Compound & Symmetry & Functional & Remark & Result \\
\hline
monoclinic Zn5Ir2Sr5 & #12 & r2SCAN meta-GGA & - & imaginary dielectric function ε2 (interband only) at 0.5 eV 68; imaginary dielectric function ε2 (interband only) at 0.75 eV 40; imaginary dielectric function ε2 (interband only) at 1 eV 31; imaginary dielectric function ε2 (interband only) at 1.25 eV 19; imaginary dielectric function ε2 (interband only) at 1.5 eV 16; imaginary dielectric function ε2 (interband only) at 2 eV 12 \\
rhombohedral Ir3MnBa2O12 & #166 & r2SCAN meta-GGA & - & barium 5d density of states at the Fermi energy per eV per barium atom 0.050; manganese 3d density of states at the Fermi energy per eV per manganese atom 0.14; iridium 5d density of states at the Fermi energy per eV per iridium atom 0.83; oxygen 2p density of states at the Fermi energy per eV per oxygen atom 0.19 \\
monoclinic C12H16CdK2N12O16 & #12 & r²SCAN+rVV10 shifted to the HSE06 gap & - & direct absorption onset at α = 1 μm⁻¹ 6.39 eV; calculated E_onset − Eg 0.14 eV; direct absorption onset at α = 10 μm⁻¹ 6.48 eV; direct absorption coefficient at 589 nm 0.00 per μm; theoretical maximum power conversion efficiency of a 0.5 μm thick solar cell from direct absorption 0.0 % \\
monoclinic VAlCa2O5 & #8 & r²SCAN+U shifted to the HSE06 gap & - & calculated E_onset − Eg 0.14 eV; direct absorption onset at α = 10 μm⁻¹ 2.78 eV; direct absorption coefficient at 589 nm 0.00 per μm; theoretical maximum power conversion efficiency of a 0.5 μm thick solar cell from direct absorption 6.9 % \\
Nb3CoAl2C & Fd-3m & r2SCAN meta-GGA & - & net spin moment 0.03 Bohr magnetons per atom \\
monoclinic PtRuLa4 & #15 & r2SCAN meta-GGA & - & lanthanum 5d density of states at the Fermi energy per eV per lanthanum atom 0.99; lanthanum 4f density of states at the Fermi energy per eV per lanthanum atom 0.091; ruthenium 4d density of states at the Fermi energy per eV per ruthenium atom 0.25; platinum 5d density of states at the Fermi energy per eV per platinum atom 0.085 \\
rhombohedral Pt6RhBa3B2 & #166 & r2SCAN meta-GGA & - & Pt–B nearest-neighbor distance 2.19 Å; Rh–Pt nearest-neighbor distance 2.93 Å; Ba–Pt nearest-neighbor distance 3.21 Å; Ba–Rh nearest-neighbor distance 3.32 Å \\
triclinic C10H12CdN4O4 & #2 & r²SCAN+rVV10 & - & modulus of rigidity 9.0 GPa; E 23.0 GPa; Poisson ratio 0.28; D_calc 1.93 g/cm^3; bulk modulus B 12.7 GPa; universal anisotropic index 6.6 \\
tetragonal Sn12YLa3 & #123 & r2SCAN meta-GGA & - & density of states at the Fermi level with spin-orbit coupling 0.66 per eV per atom \\
cubic AuAgLaCa & #216 & r2SCAN meta-GGA & - & mean Bader atomic volume of calcium 14.6 Å³; mean Bader atomic volume of lanthanum 23.6 Å³; mean Bader atomic volume of silver 30.1 Å³; mean Bader atomic volume of gold 34.3 Å³ \\
triclinic MnCuBr6 & #2 & HSE06 hybrid DFT & - & calculated Eg^dir 0.37 eV \\
hexagonal Ta3Ti2Ge3 & #193 & r2SCAN meta-GGA & - & electron occupation of the 4p subshell per germanium atom 3.1; normalized first moment of the occupied Ge 4p projected density of states about EF -3.73 eV \\
tetragonal FeRbF4 & #123 & r²SCAN+U & - & mean net atomic charge of Rb from Bader analysis 0.93 e; mean net atomic charge of Fe from Bader analysis 2.15 e; mean net atomic charge of F from Bader analysis -0.77 e \\
tetragonal SrSiP2 & #122 & r2SCAN meta-GGA & - & m* of holes parallel to the (001) plane 0.65 m₀; c-axis hole mass mh,c 0.30 m₀ \\
rhombohedral Nb3ScMg4N8 & #166 & r2SCAN meta-GGA & - & real permittivity ε′ at 633 nm 5.1; imaginary dielectric function ε2(633 nm) 0.39 \\
monoclinic VNpSr2O6 & #14 & r2SCAN meta-GGA & - & mh at 3° to [100] 0.94 m₀; m*h,b 0.96 m₀; hole mass 3° off the ab-plane normal 13 m₀ \\
monoclinic NH4La(C2O4)(SO4)·H2O & #14 & r²SCAN+rVV10 & - & electron occupation of the 2p subshell per oxygen atom 4.8; occupied O 2p band center relative to the valence band maximum -2.86 eV \\
C13H10N2O6S & P-1 & r²SCAN+rVV10 shifted to the HSE06 gap & - & 589 nm refractive index for polarization 46° off the c-axis 1.80; refractive index at 589 nm in a direction 24° from the b axis 1.88; index of refraction at 589 nm along a principal axis tilted 26° from a 2.04 \\
orthorhombic PuBr2Cl2 & #65 & r²SCAN+rVV10 & - & calculated Eg^dir 1.15 eV; calculated Eg (with SOC) 0.85 eV \\
tetragonal Ag5RbSe3 & #125 & r2SCAN meta-GGA & - & density of states at the Fermi level 0.055 per eV per atom \\
tetragonal GaZnPt2Ba & #119 & r2SCAN meta-GGA & - & CIELAB lightness L* 76; CIELAB a* 3; CIE 1976 b* coordinate 5; chroma C* 5 \\
monoclinic CrSrN2 & #14 & r2SCAN meta-GGA & - & average spin moment ms per Cr site including the moments it induces 1.26 μB \\
perovskite CrNdO3 & - & r²SCAN+U shifted to the HSE06 gap & 4f levels left out & direct absorption onset at α = 1 μm⁻¹ 4.67 eV; calculated E_onset − Eg 0.27 eV; direct absorption onset at α = 10 μm⁻¹ 5.25 eV; direct absorption coefficient at 589 nm 0.00 per μm; theoretical maximum power conversion efficiency of a 0.5 μm thick solar cell from direct absorption 0.0 % \\
tetragonal GaPd3Y2Si4 & #115 & r2SCAN meta-GGA & - & bulk modulus K 131 GPa \\